{"compound": "low-density amorphous InGaZnO4 (4.75 g/cm³)", "system": "O atom (bonded to 1 In, 1 Ga and 1 Zn; 2.65 Å from the defect) at an O vacancy (charge 0; the missing O was bonded to 1 In, 1 Ga and 1 Zn; nearest metals In at 1.6 Å, Ga at 1.7 Å, Zn at 1.8 Å, In at 3.7 Å and Zn at 4.0 Å)", "method": "DFT (r2SCAN)", "remark": "not checked against measurements; a learned potential made the glass; with the core hole its sign may differ", "initial-state chemical shift of the O 1s binding energy from its mean in the defect-free film [eV]": -0.09, "initial-state chemical shift of the O 1s XPS binding energy from the same atom's defect-free value [eV]": 0.14}
{"compound": "P(OEt)3 adsorbed on α-cristobalite SiO2(101) with 4.9 single silanols per nm²", "system": "intact molecule, surface coverage 0.61 nm^-2", "method": "r2SCAN+rVV10", "adsorption-induced deformation energy of the surface [eV]": 0.23, "energy cost of distorting the adsorbate from its free geometry to its adsorbed geometry [eV]": 0.16, "interaction energy of the deformed adsorbate and surface [eV]": -1.43, "non-local van der Waals contribution to the adsorption energy [eV]": -0.44}